Simulation summary

At the HSE06 level, Ra$_4$Sr$_2$Se$_5$S (C2/m) (remark: doubtful: it includes the strain energy of another functional's geometry) shows an energy of mixing from Ra2SrS3 and Ra2SrSe3 in the Immm structure of 3.467 meV/atom.
According to HSE12, Ra$_4$Sr$_2$Se$_3$S$_3$ (C2) (remark: doubtful: it includes the strain energy of another functional's geometry) has an energy of mixing from Ra2SrS3 and Ra2SrSe3 in the Immm structure of 6.965 meV/atom.